Calculated properties

- Ga$_2$Sr$_2$S$_5$(100) slab (space group Pbca), terminated by a half layer of Sr$_2$S$_2$, with S beneath: DFT-r2SCAN outer atoms move out from slab middle (Sr) -0.29 Å, outer atoms move out from slab middle (S) -0.14 Å
- (112) BaYFe₂O₅ surface (space group P4/mmm), Fe-terminated, with 2 O beneath: r²SCAN+U outer atoms move out from slab middle (Fe) -0.48 Å